First-principles data

Task: estimate the PBEsol result for orthorhombic ordered Cd0.5Hg0.5ZnPBr0.25Cl0.75 [Fmm2, #42].
Answer: formation energy referenced to the Pmm2 phases of CdHgZn2P2Br2 and CdHgZn2P2Cl2 0.050 meV per atom